β-Si3N4(0001) surface terminated with 6.0 NH2 and 6.0 NH per nm², band of the Si-N stretch of NH2 bonded to Si (mixed with the motion of the slab's own bonds; 6 modes per cell) at the reacting site after the step N-H* + MoF6 → N-MoF5* + HF, in-plane cell area of 1.5 nm²
functional: r2SCAN+rVV10
remark: not checked against measurements; other bonds also changed, which the equation doesn't show; the product may have lower forms
IR intensity per cell from the dynamic dipole normal to the surface: 72 km/mol

Q³ α-cristobalite SiO2(101) surface (4.9 SiOH nm⁻²), band of the Hf-Cl stretch of Cl bonded to Hf (the lower in wavenumber of 2 such; one mode per cell) at the reacting site after the step O-HfCl3* + N2H4 → O-HfCl2(NHNH2)* + HCl (earlier: HfCl4 binds at O-H and loses Cl as HCl), in-plane cell area of 1.6 nm²
functional: r2SCAN+rVV10
remark: not checked against measurements; the product may have lower forms; less sure, as it couples to atoms that were held
IR intensity per cell from the dynamic dipole normal to the surface: 2.1 km/mol

InGaZnO4 (amorphous, surface OH: 6.9 nm⁻²), band of the Si-N stretch of NH bonded to C and Si (mixed with the rock of SiH2 bonded to N and O; one mode per cell) at the reacting site before the step O-H* + O-SiH2(NHtBu)* → (O)2SiH2* + tBuNH2 (earlier: SiH2(NHtBu)2 binds at O-H and loses NHtBu as tBuNH2), in-plane cell area of 1.2 nm²
functional: PBEsol
remark: not checked against measurements; one small patch, and a learned potential made the glass
IR intensity per cell from the dynamic dipole normal to the surface: 1.5 km/mol

H/Si(001)-(2×1) (fully covered apart from the reacting sites), band of the antisymmetric C-H stretch of CH3 bonded to Si (2 modes per cell) at the reacting site after the step SiH3CH3(g) → SiH3* + CH3* (at the two atoms of one dimer (bare Si and bare Ge)), in-plane cell area of 2.4 nm²
functional: rev-vdW-DF2
remark: not checked against measurements; the product may have lower forms
IR intensity per cell from the dynamic dipole normal to the surface: 0.2 km/mol

bare Ru(0001), band of the symmetric Ru-N stretch of N bonded to two C and two Ru (mixed with the motion of the slab's own bonds; one mode per cell) at the reacting site before the step SiMe3* → SiMe2* + Me* (earlier: SiMe3(NMe2) dissociates at its bond to NMe2), 1.0 nm² cell
functional: PBEsol
remark: not checked against measurements
IR intensity per cell from the dynamic dipole normal to the surface: 0.7 km/mol